Benchmark for TaBe3 (R-3m)

Density
- calculated, PBE: 8.27 g/cm³
- calculated, LDA: 8.68 g/cm³
- calculated, r2SCAN: 8.32 g/cm³
- lab: 8.345 g/cm³ (X-ray density)